DFT results

[DFT (PBEsol)] NbTaRuCo5 (space group Pmm2, orthorhombic): theoretical band gap = 0.00 eV
[DFT (PBEsol)] CoAgSi2 (space group Pmn21, orthorhombic), under 3 GPa: lattice constant a = 3.126 Å, lattice constant b = 5.670 Å, lattice constant c = 6.072 Å, density = 6.881 g/cm³, mean distance to the nearest neighbour = 2.328 Å, shortest distance from Ag to its first shell of neighbours = 2.391 Å